- CuAl, film with its surfaces parallel to the (010) planes, ~8 Å thick, indexed on the ordered crystal's axes, outermost Al replaced by Sn: DFT (r2SCAN) work function 4.12 eV
- Sn2FeY6 (space group P-62m, hexagonal), (10-10)-oriented surface, 13.9 Å thin film: hybrid DFT (HSE06) (remark: doubtful) work function 3.10 eV
- YPdNiIn (space group F-43m), (110) surface, 4.6 Å film: hybrid DFT (HSE06) work function 3.10 eV
- orthorhombic iron tetraboride, (010)-oriented surface, 5.3 Å thin film: DFT (LDA) work function 6.13 eV